Calculated properties

Formula	Case	Functional	Remark	E$_{seg}$ relative to the most stable site in bulk Mo (negative if bound) [eV]
interstitial O solute at the Σ33 ($\bar{2}$ $\bar{1}$3 5)/($\bar{3}$ $\bar{3}$ 2) asymmetric grain boundary of bcc Mo, θ = 33.6°	ML-potential energy ranking 3 of 90 (1 = lowest energy), solute loading 0.72 atoms per nm²	r2SCAN	not checked against measurements	-2.23